Relaxed structures from a DFT study of these cases:
- Zn on In's site with added H near the interface of amorphous HfO2 on amorphous In2O3
- Zn on In's site near the interface of amorphous HfO2 on amorphous In2O3

They can include metastable forms and reference structures, such as a clean host or a free molecule. Learned potentials proposed many of the starting structures, and made any amorphous part.

A periodic cell (HHf40In51O158Zn, charge +3, net moment 1 μB), relaxed in r2SCAN:
251
Lattice="11 0 0 0 11 0 0 0 26.2338" pbc="T T T"
O 10.869 9.434 0.064
Hf 7.708 8.102 0.232
O 5.887 9.409 0.214
Hf 5.555 5.434 0.322
O 9.526 7.095 0.287
O 0.009 4.51 0.464
In 1.867 5.58 0.511
O 1.073 0.756 0.588
O 3.896 6.42 0.63
In 9.823 0.177 0.664
O 7.75 0.818 0.77
O 2.729 3.603 1.018
O 2.756 9.53 1.214
In 0.769 2.784 1.311
In 5.781 0.255 1.423
In 4.445 8.283 1.512
O 3.829 1.212 1.649
O 6.489 7.136 1.689
O 8.606 9.234 1.764
O 9.897 1.934 1.936
In 7.915 2.819 2.049
In 10.636 8.31 1.954
O 5.67 4.444 2.058
O 1.429 7.104 2.105
In 2.133 0.129 2.472
O 8.381 4.769 2.709
O 6.169 1.85 2.762
In 4.269 2.983 2.783
O 1.102 4.98 2.931
O 5.521 9.851 3.055
O 0.232 10.136 3.056
O 1.383 2.012 3.247
In 6.65 5.78 3.359
O 4.245 7.43 3.456
In 7.425 9.029 3.451
In 10.137 5.292 3.601
O 10.068 7.422 3.821
In 2.454 6.44 3.885
In 10.297 1.548 3.967
O 8.285 2.183 4.238
O 3.606 4.472 4.234
O 2.655 10.655 4.538
O 7.216 7.355 4.624
In 6.397 0.996 4.742
In 1.723 3.589 4.662
O 4.398 2.004 4.774
O 10.618 3.51 4.832
In 4.174 9.088 4.781
O 7.897 10.463 4.869
In 0.805 9.673 5.047
O 6.463 4.809 5.294
O 2.233 8.105 5.302
O 9.203 5.429 5.622
O 10.667 0.539 5.704
O 1.482 5.584 5.651
In 8.278 3.528 5.826
In 9.226 7.466 5.814
In 4.856 3.654 6.02
O 5.118 10.602 6.03
In 3.288 0.84 6.26
O 6.697 2.27 6.48
O 1.894 2.61 6.503
In 6.285 6.526 6.535
O 4.663 7.882 6.539
O 10.435 9.015 6.508
In 8.928 10.549 6.672
In 10.868 4.894 6.892
In 2.73 6.787 7.041
O 7.652 8.148 7.107
O 4.445 5.301 7.406
In 0.341 1.645 7.524
O 4.213 2.307 7.638
O 9.658 3.224 7.553
O 1.882 10.975 7.663
In 5.681 9.343 7.801
O 10.071 6.563 7.996
O 7.405 10.739 8.146
O 1.59 5.063 8.212
In 6.017 1.351 8.322
O 7.397 5.481 8.316
O 10.117 0.206 8.358
O 1.704 7.786 8.542
In 2.891 3.567 8.628
In 0.493 9.465 8.559
O 4.627 10.817 8.857
In 8.303 7.38 8.981
O 5.901 7.737 9.173
O 1.45 2.192 9.405
O 6.522 3.047 9.354
In 8.532 3.803 9.437
In 5.613 5.508 9.395
In 0.546 6.253 9.547
In 2.832 0.443 9.706
O 9.665 8.971 9.67
In 8.77 0.02 9.969
O 4.127 4.267 10.166
O 10.276 4.666 10.216
O 1.419 10.126 10.459
O 9.39 2.012 10.627
O 6.79 0.491 10.651
O 8.027 7.298 11.038
Zn 5.277 7.984 11.001
In 0.319 2.974 11.058
In 5.484 2.821 11.205
O 3.387 7.406 11.16
O 3.728 1.586 11.261
O 7.481 4.144 11.446
O 0.447 7.153 11.39
O 5.629 6.076 11.497
O 1.693 4.595 11.667
In 9.681 8.293 11.768
In 1.924 8.648 11.812
O 6.784 1.16 11.988
In 3.606 5.474 11.956
O 8.94 10.303 12.025
In 8.432 2.653 12.484
In 7.516 5.952 12.527
O 5.68 9.236 12.47
H 4.842 9.711 12.625
O 0.867 1.554 12.748
In 0.133 5.554 12.835
O 4.542 3.656 12.99
O 10.242 3.691 12.958
In 2.894 2.298 13.079
O 0.217 9.039 13.235
In 7.248 10.334 13.288
In 10.473 10.948 13.341
O 9.433 6.837 13.367
O 3.175 9.19 13.442
O 9.236 1.48 14.038
O 7.04 3.02 14.127
O 3.833 6.05 14.093
O 1.653 3.77 14.262
O 6.784 5.632 14.431
O 3.675 1 14.567
Hf 0.09 2.615 14.641
O 8.782 9.325 14.642
O 0.735 6.325 14.719
Hf 5.439 4.114 14.813
Hf 4.204 8 14.77
In 2.225 10.457 14.811
O 6.878 0.265 15.113
Hf 10.405 7.934 15.114
O 6.085 8.115 15.093
O 0.491 0.531 15.185
Hf 2.385 5.372 15.505
Hf 7.95 2.12 15.708
O 9.588 3.555 15.675
O 1.198 8.807 15.677
O 3.608 3.768 15.909
O 3.816 9.691 16.118
Hf 4.899 0.607 16.227
O 9.137 6.438 16.171
Hf 7.086 6.752 16.227
O 5.897 2.531 16.325
O 3.288 7.099 16.347
Hf 8.134 9.998 16.506
O 9.183 0.743 16.638
O 0.867 2.48 16.634
O 5.698 5.284 16.616
O 9.901 8.975 16.928
Hf 9.333 4.722 17.317
O 1.777 5.001 17.384
O 7.25 8.382 17.413
Hf 2.261 8.524 17.394
Hf 0.109 0.817 17.462
O 8.015 3.183 17.548
O 6.306 10.831 17.475
O 3.569 1.087 17.608
Hf 2.575 3.078 17.686
Hf 6.229 3.98 18.024
O 1.322 10.294 18.008
O 0.751 7.393 18.114
O 7.604 5.62 18.203
O 4.401 3.382 18.566
O 10.599 4.445 18.782
O 8.538 10.142 18.805
O 1.482 1.641 18.974
Hf 10.169 8.59 18.969
O 10.045 1.533 19.057
Hf 6.545 9.64 19.075
O 3.184 9.006 19.19
Hf 2.908 0.108 19.439
Hf 1.241 5.772 19.372
O 5.827 7.837 19.472
O 3.175 6.211 19.625
O 2.127 3.849 19.652
O 8.997 7.266 19.809
O 4.959 10.698 19.896
O 6.129 4.449 20.081
Hf 0.21 2.911 20.159
Hf 7.134 6.384 20.218
Hf 8.931 0.513 20.442
O 10.534 9.956 20.383
Hf 4.095 3.637 20.544
O 7.208 1.751 20.599
O 0.441 7.47 20.592
Hf 4.033 7.633 20.557
O 3.662 1.664 20.787
O 7.195 10.19 21.029
O 0.292 4.905 21.184
O 1.967 10.695 21.248
O 8.453 5.106 21.253
O 9.578 2.44 21.353
Hf 5.629 0.732 21.537
O 5.471 6.587 21.55
Hf 7.473 3.446 21.825
Hf 0.867 9.081 21.825
Hf 9.885 6.512 21.864
O 1.092 2.448 22.005
O 3.191 4.667 22.013
O 7.822 7.522 22.001
O 5.379 2.817 22.139
O 2.767 8.018 22.077
O 9.274 0.101 22.403
O 10.011 8.492 22.68
O 4.26 10.902 22.752
Hf 2.479 1.033 22.859
Hf 8.03 9.513 22.895
Hf 1.308 4.411 23.031
O 6.488 4.726 23.207
O 0.655 6.438 23.201
Hf 10.231 1.743 23.299
Hf 6.503 6.742 23.402
O 6.779 0.254 23.524
O 8.204 2.698 23.503
Hf 4.463 4.332 23.62
O 6.15 8.772 23.612
O 0.806 0.532 23.792
O 3.024 2.76 23.852
O 9.223 6.227 23.913
O 1.164 8.981 23.888
O 10.753 3.619 24.032
O 4.581 6.36 24.035
Hf 2.642 7.258 24.041
O 2.487 5.175 24.537
Hf 5.043 10.249 24.545
Hf 10.471 7.822 24.723
O 8.576 8.961 24.821
O 3.136 0.355 24.924
O 3.543 8.849 24.947
O 9.389 1.08 25.052
Hf 7.457 1.711 25.108
In 9.406 4.715 25.386
O 4.988 3.828 25.516
O 6.899 6.502 25.453
O 5.51 1.064 25.62
O 1.295 7.31 25.65
Hf 1.817 9.987 25.634
In 3.601 2.173 25.911
O 7.857 3.513 26.172

A periodic cell (HHf40In51O158Zn, charge +3, net moment 1 μB), relaxed in r2SCAN:
251
Lattice="11 0 0 0 11 0 0 0 26.2338" pbc="T T T"
O 10.889 9.453 0.046
Hf 7.731 8.135 0.2
O 5.893 9.438 0.208
Hf 5.559 5.425 0.296
O 9.537 7.123 0.269
O 0.017 4.534 0.473
In 1.881 5.605 0.499
In 9.823 0.191 0.625
O 1.095 0.766 0.584
O 3.921 6.439 0.632
O 7.752 0.856 0.75
O 2.744 3.626 1.011
O 2.763 9.53 1.206
In 0.791 2.797 1.301
In 5.783 0.289 1.401
In 4.464 8.302 1.509
O 3.833 1.23 1.634
O 6.553 7.236 1.743
O 8.639 9.306 1.715
O 9.921 1.941 1.9
In 10.662 8.347 1.921
In 7.941 2.825 2.031
O 5.663 4.492 2.058
O 1.461 7.138 2.112
In 2.155 0.131 2.466
O 6.178 1.887 2.737
In 4.275 2.996 2.774
O 8.377 4.751 2.785
O 1.137 5.001 2.942
O 5.517 9.894 3.049
O 0.255 10.155 3.092
O 1.414 2.024 3.246
In 6.647 5.815 3.361
In 7.407 9.027 3.359
O 4.286 7.43 3.467
In 10.169 5.304 3.593
O 10.009 7.423 3.72
In 10.333 1.494 3.916
In 2.486 6.442 3.895
O 8.314 2.107 4.202
O 3.624 4.469 4.257
O 2.695 10.647 4.532
O 7.186 7.411 4.643
In 6.434 0.988 4.709
In 1.706 3.599 4.681
O 4.44 1.998 4.754
O 10.579 3.492 4.765
In 4.22 9.082 4.799
O 7.893 10.387 4.877
In 0.855 9.688 5.093
O 6.544 4.83 5.285
O 2.282 8.099 5.323
O 10.681 0.531 5.691
In 8.396 3.536 5.735
O 9.3 5.501 5.696
O 1.509 5.576 5.663
In 9.129 7.547 5.66
In 4.918 3.677 5.964
O 5.157 10.611 6.02
In 3.318 0.835 6.248
O 6.782 2.301 6.444
O 1.894 2.584 6.51
O 10.406 8.978 6.476
In 6.316 6.488 6.609
O 4.719 7.904 6.613
In 8.95 10.574 6.659
In 10.932 4.961 6.998
In 2.805 6.788 7.066
O 7.661 8.055 7.23
In 0.336 1.605 7.516
O 4.27 2.353 7.546
O 9.71 3.233 7.509
O 4.624 5.305 7.454
O 1.867 10.909 7.604
In 5.712 9.402 7.812
O 10.406 6.61 8.15
O 7.41 10.771 8.136
In 6.049 1.406 8.238
O 1.776 5.072 8.188
O 10.11 0.18 8.357
O 7.464 5.467 8.383
In 2.874 3.44 8.594
O 1.863 7.797 8.594
In 0.486 9.351 8.555
O 4.608 10.922 8.781
In 8.637 7.225 8.934
O 1.443 2.105 9.4
In 8.612 3.763 9.436
O 6.523 3.009 9.458
In 5.721 5.17 9.484
O 5.751 8.049 9.464
In 2.781 0.327 9.688
In 0.914 6.139 9.734
O 9.662 9 9.672
H 6.614 8.002 9.948
In 8.732 0.008 9.979
O 10.417 4.561 10.055
O 4.082 4.056 10.189
O 1.381 10.038 10.447
O 9.323 1.99 10.629
O 6.707 0.447 10.698
O 7.899 7.371 10.884
In 0.304 2.906 11.068
In 5.321 2.53 11.202
O 3.127 7.231 11.173
O 3.594 1.389 11.334
Zn 4.913 7.953 11.27
O 7.635 4.326 11.371
O 5.522 6.018 11.409
O 0.298 7.165 11.395
O 1.605 4.689 11.532
In 9.57 8.316 11.752
In 1.805 8.621 11.894
In 3.567 5.325 11.971
O 8.796 10.278 12.037
O 6.745 1.112 12.054
In 8.35 2.74 12.464
In 7.389 6.085 12.499
O 0.797 1.528 12.752
In 0.026 5.57 12.82
O 10.223 3.693 12.909
O 5.698 8.651 12.897
O 4.514 3.539 12.97
In 2.83 2.216 13.138
O 9.306 6.857 13.319
O 0.125 9.042 13.251
In 7.045 10.157 13.281
O 3.073 9.049 13.491
In 10.256 10.893 13.471
O 9.18 1.564 14.01
O 7.052 3.221 14.136
O 3.906 5.985 14.053
O 1.634 3.791 14.186
O 6.601 5.896 14.42
O 3.599 0.957 14.591
Hf 0.068 2.618 14.601
Hf 4.449 8.037 14.62
O 8.781 9.375 14.611
O 0.683 6.33 14.67
Hf 5.382 4.225 14.792
In 2.173 10.39 14.793
O 6.822 0.303 15.052
Hf 10.372 7.95 15.115
O 0.442 0.517 15.169
Hf 2.373 5.438 15.46
O 6.213 8.394 15.488
Hf 7.904 2.13 15.667
O 9.589 3.569 15.651
O 1.14 8.779 15.682
O 3.581 3.81 15.866
O 3.822 9.683 16.046
Hf 4.876 0.584 16.195
O 9.124 6.441 16.164
O 3.321 7.133 16.211
O 5.87 2.533 16.298
Hf 7.097 6.788 16.334
Hf 8.04 9.969 16.473
O 9.114 0.72 16.585
O 0.858 2.467 16.591
O 5.71 5.285 16.63
O 9.893 9.045 16.893
Hf 9.333 4.702 17.294
O 1.764 5.029 17.337
Hf 2.299 8.508 17.324
Hf 0.08 0.795 17.413
O 6.254 10.725 17.44
O 8.014 3.168 17.519
O 3.59 1.111 17.6
Hf 2.555 3.093 17.642
O 7.486 8.318 17.629
O 1.393 10.333 17.899
Hf 6.225 3.954 18.008
O 0.738 7.424 18.092
O 7.612 5.596 18.212
O 4.377 3.413 18.532
O 10.6 4.447 18.76
O 8.522 10.219 18.806
O 1.467 1.644 18.936
Hf 10.101 8.583 18.913
O 10.036 1.55 19.02
Hf 6.558 9.631 19.095
O 3.161 8.995 19.161
Hf 1.223 5.794 19.342
Hf 2.895 0.108 19.384
O 5.802 7.829 19.453
O 2.109 3.859 19.616
O 3.166 6.202 19.599
O 9.022 7.227 19.846
O 4.943 10.694 19.876
Hf 0.21 2.914 20.126
O 6.114 4.448 20.066
Hf 7.126 6.382 20.206
O 10.544 9.941 20.31
Hf 8.927 0.541 20.414
Hf 4.073 3.654 20.51
Hf 4.016 7.632 20.528
O 7.199 1.763 20.577
O 0.454 7.458 20.58
O 3.661 1.677 20.752
O 7.178 10.207 21.035
O 0.282 4.91 21.169
O 1.961 10.709 21.221
O 9.576 2.454 21.329
O 8.43 5.111 21.259
Hf 5.604 0.748 21.496
O 5.464 6.593 21.542
Hf 7.455 3.453 21.814
Hf 9.882 6.518 21.835
Hf 0.862 9.084 21.777
O 1.088 2.456 21.985
O 3.18 4.68 21.994
O 7.809 7.542 21.988
O 5.364 2.833 22.121
O 2.766 8.026 22.058
O 9.297 0.102 22.369
O 10.014 8.498 22.648
O 4.266 10.917 22.737
Hf 2.472 1.04 22.833
Hf 8.035 9.529 22.877
Hf 1.303 4.423 23.012
O 6.483 4.731 23.215
O 0.648 6.445 23.199
Hf 10.233 1.754 23.271
Hf 6.503 6.751 23.389
O 6.793 0.265 23.529
O 8.209 2.713 23.485
Hf 4.454 4.342 23.594
O 6.167 8.78 23.626
O 0.81 0.553 23.787
O 3.019 2.769 23.835
O 9.211 6.246 23.904
O 1.166 8.995 23.859
O 10.757 3.626 24.025
O 4.58 6.37 24.023
Hf 2.646 7.272 24.017
O 2.485 5.188 24.524
Hf 5.053 10.268 24.529
Hf 10.482 7.833 24.691
O 8.607 8.994 24.803
O 3.143 0.364 24.908
O 3.55 8.86 24.926
O 9.386 1.094 25.026
Hf 7.455 1.73 25.085
In 9.422 4.729 25.369
O 4.979 3.839 25.499
O 6.887 6.535 25.465
O 5.507 1.091 25.601
O 1.308 7.333 25.638
Hf 1.83 9.991 25.609
In 3.591 2.183 25.892
O 7.857 3.549 26.165

A periodic cell (HHf40In51O158Zn, charge +3, net moment 1 μB), relaxed in r2SCAN:
251
Lattice="11 0 0 0 11 0 0 0 26.2338" pbc="T T T"
O 10.879 9.441 0.059
Hf 7.717 8.111 0.217
O 5.886 9.419 0.22
Hf 5.558 5.429 0.312
O 9.531 7.108 0.283
O 0.011 4.512 0.464
In 1.873 5.58 0.487
In 9.827 0.182 0.645
O 1.079 0.76 0.591
O 3.903 6.421 0.622
O 7.751 0.829 0.764
O 2.731 3.607 1.019
O 2.751 9.525 1.212
In 0.775 2.791 1.324
In 5.775 0.267 1.416
In 4.441 8.283 1.499
O 3.821 1.214 1.647
O 6.507 7.162 1.705
O 8.614 9.254 1.748
O 9.906 1.927 1.931
In 10.644 8.312 1.934
In 7.923 2.801 2.042
O 5.653 4.453 2.057
O 1.427 7.081 2.105
In 2.133 0.12 2.473
O 8.377 4.739 2.746
O 6.164 1.857 2.759
In 4.261 2.98 2.789
O 1.101 4.955 2.949
O 5.513 9.873 3.065
O 0.234 10.127 3.077
O 1.386 2.002 3.262
In 6.648 5.773 3.35
O 4.234 7.431 3.446
In 7.404 9.023 3.407
In 10.142 5.277 3.612
O 10.047 7.406 3.777
In 2.455 6.419 3.887
In 10.304 1.501 3.957
O 8.287 2.119 4.226
O 3.595 4.457 4.256
O 2.657 10.632 4.54
O 7.2 7.36 4.614
In 6.4 0.965 4.734
In 1.698 3.574 4.692
O 4.4 1.984 4.773
O 10.576 3.482 4.823
In 4.178 9.074 4.784
O 7.888 10.398 4.894
In 0.812 9.661 5.074
O 6.49 4.79 5.284
O 2.232 8.079 5.326
O 10.655 0.505 5.712
O 9.224 5.455 5.667
O 1.46 5.566 5.662
In 9.167 7.502 5.719
In 8.321 3.502 5.789
In 4.88 3.634 6.01
O 5.117 10.591 6.039
In 3.28 0.818 6.262
O 6.716 2.255 6.467
O 1.877 2.562 6.512
In 6.288 6.495 6.533
O 4.674 7.865 6.53
O 10.435 8.96 6.526
In 8.928 10.522 6.694
In 10.857 4.924 6.952
In 2.739 6.748 7.04
O 7.655 8.088 7.136
O 4.481 5.301 7.389
In 0.322 1.602 7.538
O 9.66 3.214 7.547
O 4.218 2.298 7.619
O 1.863 10.916 7.657
In 5.669 9.32 7.807
O 10.183 6.558 8.134
O 1.627 5.033 8.21
O 7.393 10.703 8.163
In 6.011 1.321 8.291
O 10.103 0.165 8.381
O 7.393 5.468 8.35
In 2.884 3.505 8.637
In 0.493 9.373 8.585
O 1.845 7.725 8.669
O 4.609 10.811 8.841
In 8.383 7.326 8.978
O 5.8 7.761 9.217
O 1.428 2.155 9.414
O 6.534 2.973 9.366
In 8.503 3.764 9.428
In 5.593 5.558 9.398
In 2.822 0.41 9.71
In 0.629 6.105 9.681
O 9.653 8.961 9.7
H 2.977 7.587 10.027
In 8.733 10.993 10.002
O 4.126 4.265 10.141
O 10.242 4.582 10.216
O 1.417 10.089 10.442
O 9.336 1.979 10.64
O 6.723 0.413 10.717
O 7.935 7.302 11.015
O 3.313 7.51 10.959
In 0.289 2.912 11.08
Zn 5.491 8.068 11.098
O 3.7 1.62 11.228
In 5.477 2.813 11.199
O 0.407 7.192 11.42
O 7.419 4.158 11.462
O 1.626 4.752 11.494
O 5.538 6.098 11.481
In 9.6 8.28 11.79
In 3.58 5.442 11.929
In 1.824 8.71 11.909
O 6.732 1.133 12.037
O 8.839 10.271 12.061
In 8.4 2.663 12.482
In 7.428 5.977 12.553
O 0.872 1.555 12.764
O 10.236 3.693 12.93
In 0.093 5.563 12.856
O 5.708 8.766 12.857
O 4.542 3.664 12.997
In 2.907 2.27 13.084
O 0.143 9.021 13.268
In 7.069 10.232 13.268
O 9.359 6.804 13.356
O 3.085 9.147 13.46
In 10.263 10.852 13.542
O 3.73 6.201 13.923
O 9.237 1.551 14.047
O 7.11 3.174 14.173
O 1.663 3.843 14.166
O 6.541 5.859 14.426
O 3.655 1.016 14.575
Hf 0.128 2.63 14.6
Hf 4.459 8.096 14.565
O 8.827 9.376 14.628
O 0.68 6.319 14.74
Hf 5.448 4.139 14.838
In 2.212 10.452 14.809
O 6.871 0.306 15.074
Hf 10.395 7.936 15.146
O 0.475 0.533 15.187
O 6.246 8.38 15.433
Hf 2.416 5.477 15.451
Hf 7.966 2.111 15.712
O 9.633 3.551 15.68
O 1.171 8.806 15.682
O 3.615 3.84 15.85
O 3.856 9.713 16.018
Hf 4.907 0.592 16.201
O 9.095 6.428 16.163
O 3.395 7.158 16.214
O 5.911 2.527 16.324
Hf 7.078 6.785 16.342
Hf 8.062 9.947 16.486
O 9.16 0.688 16.612
O 0.916 2.481 16.585
O 5.741 5.25 16.657
O 9.892 8.981 16.921
Hf 9.349 4.71 17.303
O 1.82 5.054 17.344
Hf 2.33 8.511 17.316
Hf 0.125 0.82 17.43
O 6.282 10.74 17.45
O 3.609 1.113 17.594
Hf 2.588 3.12 17.646
O 8.052 3.16 17.551
O 7.438 8.317 17.623
O 1.403 10.334 17.916
Hf 6.266 3.945 18.052
O 0.78 7.43 18.093
O 7.63 5.592 18.244
O 4.407 3.407 18.546
O 10.634 4.456 18.751
O 8.544 10.195 18.819
O 1.495 1.661 18.938
Hf 10.149 8.586 18.947
O 10.062 1.55 19.032
O 3.196 9.005 19.149
Hf 6.572 9.636 19.105
Hf 1.254 5.801 19.344
Hf 2.919 0.115 19.391
O 5.821 7.839 19.483
O 2.134 3.868 19.62
O 3.191 6.21 19.617
O 9.037 7.241 19.854
O 4.961 10.704 19.887
Hf 0.228 2.923 20.135
O 6.13 4.447 20.096
Hf 7.141 6.388 20.225
O 10.561 9.959 20.34
Hf 8.945 0.537 20.424
Hf 4.09 3.653 20.525
Hf 4.03 7.647 20.543
O 7.212 1.765 20.582
O 0.469 7.477 20.579
O 3.673 1.679 20.765
O 7.193 10.208 21.044
O 0.298 4.916 21.166
O 1.983 10.705 21.221
O 9.592 2.452 21.337
O 8.451 5.111 21.267
Hf 5.624 0.748 21.517
O 5.468 6.593 21.551
Hf 7.47 3.454 21.825
Hf 9.898 6.519 21.845
Hf 0.876 9.093 21.8
O 1.105 2.459 21.985
O 3.192 4.674 22.005
O 7.818 7.537 22.002
O 5.378 2.825 22.137
O 2.776 8.036 22.072
O 9.293 0.104 22.383
O 10.02 8.499 22.661
O 4.272 10.915 22.746
Hf 2.484 1.041 22.837
Hf 8.04 9.525 22.89
Hf 1.312 4.421 23.014
O 6.491 4.731 23.215
O 0.668 6.448 23.189
Hf 10.238 1.751 23.282
Hf 6.496 6.752 23.395
O 6.794 0.262 23.536
O 8.213 2.705 23.497
Hf 4.465 4.334 23.609
O 6.161 8.781 23.625
O 0.814 0.543 23.773
O 3.028 2.763 23.843
O 9.238 6.237 23.911
O 1.168 8.991 23.876
O 10.762 3.625 24.02
O 4.578 6.365 24.03
Hf 2.645 7.266 24.028
O 2.486 5.179 24.53
Hf 5.048 10.261 24.539
Hf 10.479 7.828 24.707
O 8.594 8.975 24.816
O 3.139 0.359 24.917
O 3.549 8.855 24.942
O 9.394 1.086 25.039
Hf 7.46 1.715 25.098
In 9.414 4.713 25.372
O 4.982 3.833 25.51
O 6.896 6.513 25.454
O 5.509 1.076 25.618
O 1.301 7.32 25.643
Hf 1.824 9.989 25.623
In 3.594 2.177 25.904
O 7.858 3.524 26.171

A periodic cell (HHf40In51O158Zn, charge +3, net moment 1 μB), relaxed in r2SCAN:
251
Lattice="11 0 0 0 11 0 0 0 26.2338" pbc="T T T"
O 10.882 9.449 0.051
Hf 7.722 8.128 0.211
O 5.887 9.434 0.221
Hf 5.545 5.442 0.296
O 9.532 7.117 0.276
O 0.005 4.526 0.483
In 1.871 5.593 0.506
In 9.821 0.184 0.644
O 1.085 0.762 0.587
O 3.902 6.442 0.638
O 7.748 0.844 0.764
O 2.733 3.619 1.011
O 2.754 9.535 1.208
In 0.781 2.788 1.305
In 5.773 0.287 1.411
In 4.446 8.302 1.518
O 3.826 1.23 1.645
O 6.521 7.206 1.721
O 8.627 9.282 1.732
O 9.915 1.928 1.924
In 10.661 8.329 1.919
In 7.935 2.804 2.038
O 5.659 4.474 2.041
O 1.458 7.12 2.111
In 2.143 0.126 2.475
O 8.385 4.739 2.747
O 6.172 1.875 2.759
In 4.278 2.995 2.786
O 1.138 4.98 2.939
O 5.501 9.904 3.065
O 0.245 10.134 3.087
O 1.395 2.011 3.246
In 6.658 5.783 3.336
In 7.385 9.039 3.37
O 4.265 7.454 3.475
In 10.167 5.266 3.584
O 10.046 7.387 3.718
In 2.482 6.438 3.894
In 10.324 1.503 3.951
O 8.307 2.118 4.223
O 3.626 4.477 4.25
O 2.669 10.647 4.544
O 7.197 7.381 4.598
In 6.404 0.979 4.732
In 1.73 3.58 4.672
O 4.41 2.008 4.774
O 10.599 3.494 4.805
In 4.197 9.1 4.819
O 7.879 10.394 4.88
In 0.83 9.671 5.087
O 6.512 4.804 5.271
O 2.258 8.095 5.33
In 9.153 7.517 5.627
O 10.657 0.506 5.711
O 9.258 5.469 5.672
O 1.508 5.566 5.656
In 8.346 3.517 5.772
In 4.889 3.664 6.015
O 5.13 10.626 6.065
In 3.285 0.843 6.262
O 6.73 2.281 6.452
O 1.87 2.544 6.476
In 6.293 6.503 6.518
O 10.4 8.952 6.489
O 4.704 7.913 6.59
In 8.929 10.529 6.675
In 10.925 4.891 6.929
In 2.763 6.771 7.057
O 7.663 8.059 7.138
O 4.556 5.362 7.399
In 0.33 1.6 7.535
O 9.683 3.215 7.534
O 4.224 2.34 7.615
O 1.866 10.922 7.655
In 5.681 9.32 7.89
O 10.351 6.517 8.106
In 6.011 1.329 8.247
O 1.723 5.007 8.197
O 7.399 10.705 8.155
O 10.107 0.151 8.379
O 7.405 5.498 8.409
O 1.799 7.758 8.595
In 0.504 9.381 8.58
In 2.928 3.483 8.741
In 8.604 7.251 8.831
O 4.606 10.842 8.845
O 1.426 2.142 9.412
O 6.603 2.899 9.385
In 8.526 3.771 9.432
O 5.823 7.885 9.446
In 5.593 5.692 9.452
In 2.806 0.384 9.717
In 0.807 6.104 9.693
O 9.643 8.938 9.688
In 8.714 0.007 9.985
O 4.208 4.299 10.167
O 10.278 4.605 10.19
O 1.403 10.074 10.469
O 9.341 1.973 10.646
H 7.113 7.691 10.598
O 6.709 0.369 10.748
O 7.946 7.243 10.899
In 0.283 2.914 11.073
O 3.684 1.651 11.191
In 5.497 2.81 11.185
O 3.219 7.302 11.151
Zn 4.993 8.078 11.256
O 0.344 7.159 11.395
O 7.443 4.172 11.454
O 1.639 4.69 11.495
O 5.589 6.134 11.562
In 9.623 8.308 11.775
In 1.841 8.623 11.877
O 6.731 1.126 12.048
In 3.594 5.414 12.003
O 8.833 10.258 12.045
In 8.389 2.66 12.483
In 7.422 5.934 12.61
O 0.857 1.545 12.759
In 0.076 5.551 12.82
O 10.225 3.688 12.931
O 5.699 8.757 12.917
O 4.546 3.628 12.996
In 2.899 2.257 13.069
O 9.301 6.804 13.266
O 0.14 9.012 13.257
In 7.057 10.239 13.265
O 3.072 9.083 13.489
In 10.284 10.866 13.505
O 9.222 1.54 14.039
O 3.898 6.051 14.076
O 7.081 3.199 14.163
O 1.657 3.831 14.173
O 6.629 5.846 14.508
O 3.643 0.997 14.56
Hf 0.119 2.623 14.602
Hf 4.454 8.075 14.629
O 8.815 9.371 14.624
O 0.688 6.341 14.679
Hf 5.403 4.192 14.848
In 2.206 10.432 14.792
O 6.854 0.312 15.074
Hf 10.396 7.961 15.148
O 0.471 0.526 15.18
Hf 2.39 5.462 15.472
O 6.221 8.372 15.502
Hf 7.939 2.131 15.693
O 9.625 3.558 15.668
O 1.152 8.813 15.69
O 3.587 3.823 15.883
O 3.837 9.713 16.04
Hf 4.89 0.598 16.199
O 9.127 6.445 16.174
O 3.328 7.164 16.234
O 5.888 2.542 16.32
Hf 7.092 6.782 16.383
Hf 8.056 9.966 16.482
O 9.14 0.711 16.605
O 0.893 2.475 16.592
O 5.696 5.283 16.693
O 9.903 9.034 16.915
Hf 9.354 4.708 17.298
O 1.778 5.046 17.35
Hf 2.299 8.524 17.339
Hf 0.101 0.814 17.428
O 6.265 10.733 17.445
O 8.034 3.176 17.532
O 3.593 1.116 17.596
O 7.492 8.33 17.649
Hf 2.571 3.11 17.656
O 1.392 10.344 17.926
Hf 6.245 3.952 18.048
O 0.748 7.435 18.1
O 7.632 5.596 18.24
O 4.395 3.397 18.555
O 10.616 4.455 18.766
O 8.532 10.226 18.819
O 1.482 1.661 18.947
Hf 10.111 8.592 18.937
O 10.05 1.558 19.034
Hf 6.566 9.643 19.105
O 3.177 9.011 19.166
Hf 2.907 0.12 19.398
Hf 1.235 5.804 19.353
O 5.812 7.84 19.469
O 2.123 3.873 19.629
O 3.174 6.219 19.61
O 9.028 7.238 19.864
O 4.954 10.712 19.886
Hf 0.219 2.925 20.14
O 6.118 4.457 20.093
Hf 7.132 6.393 20.228
O 10.547 9.953 20.333
Hf 8.937 0.547 20.427
Hf 4.08 3.654 20.529
Hf 4.022 7.647 20.541
O 7.205 1.771 20.584
O 0.461 7.471 20.587
O 3.66 1.681 20.775
O 7.185 10.212 21.045
O 0.29 4.917 21.176
O 1.968 10.711 21.227
O 9.584 2.458 21.342
O 8.44 5.115 21.269
Hf 5.617 0.751 21.518
O 5.464 6.605 21.557
Hf 7.463 3.458 21.827
Hf 9.89 6.521 21.846
Hf 0.868 9.091 21.794
O 1.095 2.462 21.994
O 3.187 4.687 22.006
O 7.811 7.545 22.001
O 5.372 2.831 22.137
O 2.771 8.032 22.073
O 9.295 0.108 22.384
O 10.015 8.502 22.659
O 4.267 10.914 22.745
Hf 2.48 1.044 22.84
Hf 8.038 9.532 22.889
Hf 1.307 4.425 23.022
O 6.486 4.736 23.217
O 0.655 6.448 23.202
Hf 10.236 1.756 23.286
Hf 6.504 6.755 23.401
O 6.79 0.268 23.532
O 8.212 2.711 23.496
Hf 4.46 4.342 23.607
O 6.165 8.783 23.636
O 0.814 0.55 23.788
O 3.022 2.772 23.841
O 9.219 6.244 23.91
O 1.166 8.994 23.872
O 10.76 3.629 24.034
O 4.585 6.368 24.05
Hf 2.645 7.272 24.032
O 2.486 5.187 24.533
Hf 5.05 10.267 24.54
Hf 10.48 7.832 24.702
O 8.599 8.989 24.814
O 3.144 0.369 24.915
O 3.547 8.864 24.938
O 9.389 1.089 25.04
Hf 7.459 1.726 25.097
In 9.415 4.728 25.379
O 4.981 3.839 25.507
O 6.899 6.524 25.464
O 5.509 1.088 25.612
O 1.3 7.324 25.645
Hf 1.824 10.001 25.615
In 3.594 2.186 25.901
O 7.864 3.53 26.168
